DFT results

AuSiAs (C2) (at T = 600 K) was studied in r2SCAN, where its median v_g of heat-carrying phonons along the direction of lowest κ equals 1.4 km/s and its median phonon lifetime (heat-carrying modes, minimum-κ direction) equals 71 ps.

GaAl2Te3 (C2/m) (at T = 600 K) was studied in r²SCAN+rVV10, where its median heat-carrier speed in the most thermally conductive direction equals 1.4 km/s and its median relaxation time of heat-carrying phonons along the highest-κ direction equals 13 ps.